crystal & space group & case & theory & work function [eV] \\
\hline
BaPt$_2$SnBi(013) & P2$_1$/m, No. 11 & - & r2SCAN+rVV10 & 3.69 \\
SrMg$_4$Ag(150) & Cmcm, No. 63 & - & r2SCAN meta-GGA & 3.24 \\
Mo$_5$Ge$_3$(110) & I4/mcm, No. 140 & - & r2SCAN meta-GGA & 4.74 \\
L10 CoPd(201) & - & - & r2SCAN meta-GGA & 4.53 \\
Lu$_5$Ge$_3$(10-11) & P6$_3$/mcm, No. 193 & - & r2SCAN meta-GGA & 3.37 \\
Sc3Fe7B2 & R-3m & (01-18) surface & r2SCAN meta-GGA & 3.89 \\
CaRh2Si & Pnma & (010) surface & r2SCAN meta-GGA & 3.51 \\
Nb$_2$RuIr$_3$(151) & Cmmm, No. 65 & - & r2SCAN meta-GGA & 4.68 \\